## gaseous Ni(CH3NC(CH3)NCH2)(Me-amd), Me-amd: N,N'-dimethylacetamidinate
PBE0-D3(BJ)//ωB97X-D3(BJ) results
remark: spin-contaminated
energy of the quartet relative to the doublet: 23.5 kJ/mol

## gaseous CoHCl2I
ωB97M-V//ωB97X-D3(BJ) results
remark: spin-contaminated; a species has a lower, rearranged form
energy of the quartet relative to the doublet: 4.9 kJ/mol

## gaseous Co(EtCp)2
ωB97M-V//ωB97X-D3(BJ) results
energy of the quartet relative to the doublet: 13.8 kJ/mol